| crystal | case | method | remark | ZPE correction to the activation energy from the adsorbed state [eV] | ΔE_ZPE (coadsorption of both molecules, before reaction) [eV] |
|---|---|---|---|---|---|
| α-quartz SiO2(0001) with 9.7 geminal silanols per nm² | etch step (*O)SiF3 + HCl(g) + H2O(g) → *OH + H2O(g) + SiClF3(g) (HCl breaking the last Si-O back bond, with H2O as the proton's relay; once the site has reacted with 1 HF), 1.44 nm² cell | r²SCAN+rVV10 | a proton is already shared or passed in the adsorbed state | 0.02 | 0.23 |